Calculated properties

According to r²SCAN, orthorhombic Sc$_3$Hf$_2$Cu$_3$ (Immm) has a volume-normalised absorption cross-section of a small spherical particle in water over 400–700 nm of 20 μm²/μm³ and a volume-normalised absorption cross-section of a small spherical particle in water over 700–1350 nm of 6.7 μm²/μm³. At the r2SCAN shifted to the HSE06 gap level, orthorhombic AgSO$_4$ (Pnma) shows a theoretical absorption edge offset above E$_g$ of 0.04 eV, an E$_{onset}$ (direct absorption, α = 10/μm) of 1.96 eV, a direct absorption coefficient at 589 nm of 51 per μm and a maximum theoretical PV efficiency for a 0.5-micrometer-thick absorber (direct absorption only) of 26.0 %. As measured, PtTe2 (moncheite, P-3m1) has a density of 10.16 g/cm³. At the r2SCAN+rVV10 level, hexagonal PtTe$_2$ (P6$_3$mc) shows a shear modulus μ of 22.7 GPa, a modulus of elasticity of 58.6 GPa, a Poisson coefficient of 0.29, a density of 9.43 g/cm^3, a bulk modulus under hydrostatic loading of 36.7 GPa and an elastic anisotropy (universal index) of 2.3. According to r²SCAN, tetragonal PrIrIn$_5$ (P4/mmm) (remark: metallic, and in good metals electrons carry most of the heat) has a Pugh's ratio B/G of 1.83, a longitudinal sound velocity v$_L$ of 3.90 km s⁻¹, a shear wave velocity of 2.19 km s⁻¹, an average elastic wave velocity v$_m$ of 2.44 km s⁻¹, a characteristic Debye temperature Θ of 252 K and a minimum lattice thermal conductivity κ$_{min}$ of 0.56 W/m·K. According to r2SCAN+U, tetragonal CoGaAlO$_4$ (P4$_1$22) has a mean Bader basin volume V$_{Bader}$ of Co of 10.9 Å^3, a mean Bader basin volume V$_{Bader}$ of Ga of 7.0 Å^3, a mean Bader basin volume V$_{Bader}$ of Al of 3.2 Å^3 and a mean Bader basin volume V$_{Bader}$ of O of 12.1 Å^3. According to r²SCAN, hexagonal Ba$_2$Cu$_7$Al$_{12}$ (P$\bar{6}$) has an imaginary part of the dielectric constant due to interband transitions at 0.5 eV of 119, an imaginary part of the dielectric constant due to interband transitions at 0.75 eV of 75, an imaginary part of the dielectric constant due to interband transitions at 1 eV of 60, an imaginary part of the dielectric constant due to interband transitions at 1.25 eV of 38, an imaginary part of the dielectric constant due to interband transitions at 1.5 eV of 31 and an imaginary part of the dielectric constant due to interband transitions at 2 eV of 28. At the r²SCAN level, tetragonal Zr$_4$Ag$_5$ (I4/mmm) shows a principal EFG component V$_{zz}$ at the Zr site of 1.71 ×10²¹ V/m², an electric field gradient asymmetry η at the zirconium nucleus of 0.19, a Zr NQCC (absolute value) of 7.29 MHz and a highest-frequency Zr NQR line of 2.17 MHz. According to r2SCAN shifted to the HSE06 gap, KPuF6 (P-31c) has a refractive index for 589 nm light polarised normal to the c axis of 1.47 and a n (E ∥ c, λ = 589 nm) of 1.49.